DFT results

- AlGa2Rh4Y (10-11) surface (R-3m, no. 166), Ga termination above Rh: r²SCAN electron work function 3.64 eV
- blödite-type Na2Ni(SO4)2·4H2O (001) surface, O termination above H: r2SCAN+U computed forbidden gap width at the crystal surface 4.54 eV
- AsAuOS (P21, no. 4), substitutional selenium on the arsenic site (Se_As), 2a site at (0.45, 0.39, 0.7): HSE donor level (+/0) above Ev 1.03 eV, donor level (+/0) below Ec 1.84 eV, acceptor level (0/-) above Ev 1.30 eV, acceptor level (0/-) below Ec 1.57 eV
- BO12S3Y (C2/c, no. 15), oxygen monovacancy (V_O), 8f site, fractional coordinates 0.15, 0.15, 0.32: r2SCAN with HSE06 band edges (remark: further charges may be stable) double donor level (2+/+) above Ev 1.69 eV, double donor level (2+/+) below Ec 5.88 eV, donor level (+/0) above Ev 1.70 eV, donor level (+/0) below Ec 5.87 eV
- CuO2Zr4 (130) surface (Cmcm, no. 63), Cu termination above Zr: r²SCAN outward relaxation of surface Cu atoms relative to the slab center 0.04 Å
- La2SiO5 (P21/c), interstitial Si, in the growth that favours it most: r2SCAN with HSE06 band edges (remark: further charges may be stable) defect formation energy at the valence band maximum (q = -2) 13.00 eV, defect formation energy at the valence band maximum (q = -3) 18.83 eV, defect formation energy at the valence band maximum (q = -4) 24.30 eV
- BaSrAg2P2 (P-3m1), (0001) surface, ending in half a plane of Ba over AgP, from the bulk band edges: HSE (remark: The ionisation energy lies outside the usual range, so it may be wrong) electron affinity 0.51 eV
- HLa2LiO3 (001) surface (Immm, no. 71), O termination above La, from the bulk band edges: r²SCAN electron affinity 1.94 eV
- Bi3NbO7 (P-1), (010) surface, ending in Bi over Bi and O: r²SCAN depth of empty surface states below the conduction band minimum 0.13 eV, half the trace of the surface stress tensor (tensile positive) 0.2 N/m
- keutschite (AgAsCu2S4), electron self-trapping: r²SCAN (remark: no self-trapped carrier was found) EST 0.00 eV
- O2PdRh (10-11) surface (R-3m, no. 166), half a layer of Pd termination above O: r²SCAN half the trace of the surface stress tensor (tensile positive) 1.2 N/m
- CaMoO4 (110) surface (C2/m, no. 12), O termination above O and Ca, from the bulk band edges: HSE electron affinity 2.29 eV
- Rh0.746Pd0.254 (Fm-3m, no. 225), random substitutional alloy: r²SCAN average NN distance d(Pd–Pd) 2.72 Å, mean first-shell distance R for Pd–Rh pairs 2.72 Å, average NN distance d(Rh–Rh) 2.69 Å
- monoclinic HfO2 (P21/c, no. 14), carbon–vacancy complex (C_O–V_O): HSE (remark: at or just beyond a band edge in HSE06) triple acceptor level (2-/3-) above Ev 5.83 eV, triple acceptor level (2-/3-) below Ec -0.15 eV
- alpha-GeTe (R3m), Al on Ge's site, in the growth that favours it most: r2SCAN+rVV10 with HSE06 band edges defect formation energy at the valence band maximum (q = +1) 0.89 eV, defect formation energy at the valence band maximum (q = 0) 1.06 eV, defect formation energy at the valence band maximum (q = -1) 1.45 eV
- AsSF (P21/m), As on S's site: r2SCAN+rVV10 with HSE06 band edges emission FWHM at 300 K for electron capture in charge state 0 0.36 eV
- monoclinic B3Ni4 (110) surface, Ni termination above NiB: r²SCAN outward relaxation of surface Ni atoms relative to the slab center -0.13 Å
- TlI-type SSn, neutral sulfur monovacancy (V_S), sulfur-rich environment: r2SCAN+rVV10 (remark: Another defect let the crystal relax to a form that is 8 meV per atom lower, so the crystal is unstable at 0 K, and these numbers are for the undistorted form) formation energy 2.31 eV
- Ag2BaCuO8V2 (010) surface (P-1, no. 2), O termination above O, Ag and AgVO, from the bulk band edges: r²SCAN electron affinity 5.41 eV
- B3FMg5O9 (Pnma, no. 62): r²SCAN computed bandgap energy 6.17 eV
- huntite-type B4O12Sc3Y (01-12) surface, half a layer of O termination above ScBO (out of YScB2O2), half a layer of O and O, from the bulk band edges: HSE electron affinity 1.21 eV
- Al2MoO6 (P42/mnm, no. 136), molybdenum on the aluminum site (Mo_Al): HSE (remark: further charges may be stable) triple donor level (3+/2+) above Ev 1.48 eV, triple donor level (3+/2+) below Ec 0.73 eV, double donor level (2+/+) above Ev 1.64 eV, double donor level (2+/+) below Ec 0.57 eV
- GeTi3 (110) surface (I-4, no. 82), Ti termination above Ti and TiGe: r²SCAN outward relaxation of surface Ti atoms relative to the slab center -0.32 Å
- Bi4GeSe7 (P-3m1, no. 164), bismuth monovacancy (V_Bi), Wyckoff position 2d (1/3, 2/3, 0.15): r2SCAN+rVV10 with HSE06 band edges (remark: By its imaginary polar vibration the perfect crystal would distort at 0 K, and these numbers are for the undistorted form) transition level (+/3-) above Ev 0.15 eV, transition level (+/3-) below Ec 0.70 eV